DFT results

| compound | symmetry | system | method | remark | result |
|---|---|---|---|---|---|
| amorphous HfO2 with F (rearranged, 5.0 HF adsorbed per nm²) | - | removal of one surface atom as H2O(g), surface area of 1.20 nm² per cell | rev-vdW-DF2//r2SCAN+rVV10 | not checked against measurements; a rebuilt layer, which a real surface needn't reach; an upper bound; one patch of a glass that a learned potential made | minimum removal energy over the sites sampled, any ligands coming from the surface 0.87 eV |
| Zn_BV_N in an unsupported honeycomb BN monolayer (h-BN) | - | - | r2SCAN+rVV10 | a lower bound, as the guest's own compounds aren't counted; not checked against measurements | E_f(q = 0), B-rich, μ_Zn = μ(hcp Zn) 5.39 eV; E_f(q = 0), N-rich, μ_Zn = μ(hcp Zn) 5.39 eV |
| amorphous TiO2 with 4.1 OH per 100 Å² of surface | - | reaction O-H* + hexyne → O-(hexyne·H)* (hexyne = 3-hexyne), A = 1.46 nm² per cell | HSE06-D3(BJ)//r2SCAN+rVV10 | not checked against measurements; one patch of a glass that a learned potential made | reaction energy from the separated reactants to the adsorbed products -1.47 eV |
| the gas-phase reaction Si(OSiMe3)4 → Si(OSiMe3)3 + OSiMe3 | - | - | PBE0-D3(BJ) | - | Si-O bond distance to the departing ligand in the reactant complex 1.619 Å; Σ(Wiberg-Mayer bond orders) to the leaving ligand 0.77; inverse compliance constant of the breaking bond 500 N/m; net Bader charge on the leaving group in the reactant -0.83 e; vertical electronic dissociation energy (unrelaxed fragments) 605 kJ mol⁻¹ |
| indium zinc oxide (amorphous, 5 In per 1 Zn) | - | O atom (of a hydroxyl; neighbours Zn at 2.04 Å (which has 4 O), In at 2.20 Å (6 O), Zn at 2.25 Å (4 O); H at 0.965 Å; 0.97 Å from the defect) at interstitial H (charge +1; as a hydroxyl; nearest metals Zn at 2.6 Å, In at 2.7 Å, Zn at 2.8 Å, In at 2.9 Å and In at 3.2 Å) | r2SCAN meta-GGA | such values missed their lab check; a learned potential made the glass | NQCC C_Q for ¹⁷O -6.56 MHz; ηQ 0.53 |
| gas-phase ion-pair formation e⁻ + TaCl4(NEtMe) → TaCl3(NEtMe)⁺ + Cl⁻ + e⁻ | - | - | PBE0-D3(BJ)//ωB97X-D3(BJ) | not checked against measurements | thermochemical threshold Eth(0 K) 6.57 eV |
| interstitial oxygen in amorphous InGaZnO4 quenched at 3 K/ps | - | at a site where it rests at charge 0 as a peroxide ion, with O bonded to Ga at 2.06 Å, In at 2.37 Å, In at 2.44 Å, and O bonded to Ga at 1.86 Å, In at 2.44 Å, Fermi level at the conduction band minimum, against ½O2 | DD-PBE0 | a learned potential made the glass; not checked against measurements, and a related check on crystals missed; a single hole may be bound too weakly; one site in one model | energy of formation for charge state -1 -0.05 eV |
| amorphous In-Ga-Zn oxide (In:Ga:Zn = 2:3:1) | - | Ga atom (bonded to 5 O; 3.81 Å from the defect) at an O vacancy (charge 0; the missing O was bonded to 2 In and 1 Ga; nearest metals In at 2.2 Å, In at 2.3 Å, Ga at 2.9 Å, In at 3.0 Å and Zn at 3.4 Å) | HSE06 on r2SCAN geometries | such values missed their lab check; a learned potential made the glass; it may ionize in a larger cell | quadrupole interaction constant C_Q of the ⁷¹Ga nucleus 14.0 MHz |
| reaction ScCpCl* → Sc(Cp)* + Cl* on Al/Sc-terminated Al3Sc(111) | - | - | rev-vdW-DF2 | this method missed its lab check; the saddle has no imaginary mode on a rigid slab | transition-state energy relative to the adsorbed reactant 0.73 eV |
| gas-phase dissociative ionization e⁻ + Mo(cod)(CO)3 → Mo(cod)(CO)2⁺ + CO + 2 e⁻ | - | cod: 1,5-cyclooctadiene | B2GP-PLYP-D3(BJ)//ωB97X-D3(BJ) | not checked against measurements | thermochemical threshold Eth(0 K) 8.60 eV |
| wurtzite GaN | P63mc | vacancy of N, charge +2, spin 1/2, about C3v symmetry, nucleus: Ga with 4 N at 1.94 to 1.95 Å, 3.25 Å from the atom with the most spin | r2SCAN on HSE06 geometries | this charge is never the stable one | ⁶⁹Ga quadrupolar coupling constant CQ -4.44 MHz; ∫(ρ↑ − ρ↓) dV over the atom's Voronoi cell 0.002 electrons |
| gaseous InF3(NHMe2) | - | name: (dimethylamine)trifluoroindium | ωB97M-V//ωB97X-D3(BJ) | - | In 5s component of the MO hosting the attached electron after geometry relaxation of the anion 48 %; In 5p component of the MO hosting the attached electron after geometry relaxation of the anion 23 %; F 2p component of the MO hosting the attached electron after geometry relaxation of the anion 21 %; excess-electron orbital weight outside the occupied free-atom shells (relaxed anion) 6 %; RMS radius of the excess-electron orbital in the relaxed anion 1.9 Å |
| O-deficient monoclinic HfO2 (P21/c) with 6.25% of O sites vacant and uncompensated | - | Hf32O60 periodic cell, no epitaxial constraint, relaxed lattice | DFT (PBEsol) | not checked against measurements | min(apc, bpc, cpc) 5.082 Å; intermediate edge length of the pseudocubic cell 5.182 Å; longest pseudocubic axis 5.230 Å |
| substitutional nitrogen impurity (N_O) in an amorphous oxide of In and Zn in the atomic ratio 1:5 | - | 4-fold O site, pre-defect Zn–O distances 1.95/1.96/1.96/2.01 Å | HSE06 hybrid DFT | a learned potential made the glass; not checked against measurements, and a related check on crystals missed; a single hole may be bound too weakly; one site in one model | E_CBM - E(+/0) 0.39 eV; E_CBM - E(0/-) 0.84 eV; E(+/0) - E_VBM 1.59 eV; E(0/-) - E_VBM 1.14 eV |
| Nb | Im-3m | Rh on Nb's site | RPBE + defect scattering theory | - | specific residual resistivity (dilute limit) 1.94 μΩ cm per at.% |
| adatom on Mo(110) | - | reaction Mo(acac)2* → Mo(acac)2(g) at the added Mo atom (originally bonded to 4 Mo), surface area of 1.75 nm² per cell | rev-vdW-DF2//r2SCAN+rVV10 | not checked against measurements; a state may be metastable | etch product desorption energy 7.54 eV |
| Ga DB (As_2O back-bonded) near Al2O3/GaAs(001) with Ga termination | - | 0.5 Å into the GaAs from interface 2, the lower cation-terminated (001) face of GaAs against Al2O3, total charge 0, reaction: Ga-H → bare Ga + H on a nearby anion | HSE06 + transition-state theory with a kT/h prefactor | one path at one site in one model; not checked against measurements | order of magnitude, log10(k/s⁻¹), of the forward rate with zero-point vibrational energy correction at 125 °C -5.2; order of magnitude, log10(k/s⁻¹), of the forward rate with zero-point vibrational energy correction at 400 °C 2.4 |
| monoclinic arsenic tritelluride | - | tin incorporated on the arsenic sublattice, Wyckoff letter i, multiplicity 4, bonded to 6 Te, mean bond length 2.87 Å | HSE06 hybrid DFT | - | Sn–Te nearest-neighbour bond length for charge +1 2.85 Å; Sn dopant offset from the lattice site at q = +1 0.13 Å; Sn–Te nearest-neighbour bond length for charge 0 2.90 Å; Sn dopant offset from the lattice site at q = 0 0.02 Å; Sn–Te nearest-neighbour bond length for charge -1 2.97 Å; Sn dopant offset from the lattice site at q = -1 0.11 Å |
| aqueous-phase reaction of H2O with the hydrogen-terminated Si10 cage that cleaves the Si(OH)F-Si bond at an edge site representing the (100) surface | - | microsolvated by 3 additional waters, in pure water, direct adduct-free channel | ωB97M-V/SMD//B3LYP-D4 | this method missed its lab check | ΔGRC relative to isolated reactants (T = 25 °C) 8.0 kJ mol⁻¹; Gibbs energy of the first transition state relative to the separated reactants (Si-O forms, Si-Si breaks and 2 H transfers, 25 °C) 73.6 kJ/mol; ΔG of the intermediate vs. separated reactants (bond broken, new group bound to the center, 25 °C) 50.9 kJ mol⁻¹; free energy at 25 °C of the second activated complex (2 hydrogen transfers) relative to the sum of the individual reactant free energies 54.6 kJ mol⁻¹; Gibbs free energy of the product complex relative to the separated reactants at 25 °C -85.0 kJ mol⁻¹ |
| scission of CH2C* into CHC* and H* on the (011) face of IrSi terminated by Si (axes b < a < c) | - | - | optB88-vdW//rev-vdW-DF2 | not checked against measurements | ΔE_rxn (species adsorbed separately) 0.52 eV |
| β-Si3N4(0001) with surface densities of 6.0 NH2/nm² and 6.0 NH/nm² | - | etch step (*N)2(*NH)SiF + COF2(g) → (*N)2SiF2 + *NH(COF) (COF2 breaking the Si-N back bond (to *NH)), surface area of 1.50 nm² per cell | transition-state theory on rev-vdW-DF2//r2SCAN+rVV10 | r2SCAN+rVV10 missed its lab check on barriers | log10 of the reaction rate per free site (s⁻¹) from the gas at 1 Torr and 25 °C -37.7; log10 of the reaction rate per free site (s⁻¹) from the gas at 1 Torr and 250 °C -21.6; log10 of the reaction rate per free site (s⁻¹) from the gas at 1 Torr and 600 °C -12.9; base-10 logarithm of the forward rate constant in s⁻¹ at 25 °C, with the adsorbed state as the initial state -31.1; base-10 logarithm of the forward rate constant in s⁻¹ at 250 °C, with the adsorbed state as the initial state -13.4; base-10 logarithm of the forward rate constant in s⁻¹ at 600 °C, with the adsorbed state as the initial state -4.0 |
| organosilicate glass (SiCOH) with one methyl group to each Si (modelled as Si22C22O33H66) | - | reaction Si-CH3 + NH3 → Si-NH2 + CH4 of one molecule with one Si-CH3 bond, lowest found in a search over such bonds | rev-vdW-DF2 on r2SCAN+rVV10 geometries | the same calculation in r2SCAN+rVV10 missed its lab check on reaction energies; the glass is a bond-switching model | ΔEr (free gas + empty glass → reacted glass + free gaseous byproduct, < 0 if favorable) -0.74 eV |
| transition state for the gas-phase protolysis reaction TaCl5 + CH3OH → Ta(CH3O)Cl4 + HCl | - | on the singlet surface | ωB97X-D3(BJ) | - | d(Ta–Cl) of the breaking bond 2.69 Å; Mayer bond order of the breaking Ta–Cl bond 0.47; d(H–O) of the breaking bond 1.40 Å; Mayer bond order of the breaking H–O bond 0.23; interatomic distance R(Ta-O) of the incipient bond 1.99 Å; Mayer bond order of the developing tantalum–oxygen bond 0.83 |
| RuO4 adsorbed on amorphous Al2O3 with 7.2 OH per nm² | - | coverage 0.90 per nm², intact | rev-vdW-DF2//r2SCAN+rVV10 | not checked against measurements; one small patch, and a learned potential made the glass; the surface is metastable, as it has a lower form | binding energy to the surface (negative if bound) -0.68 eV |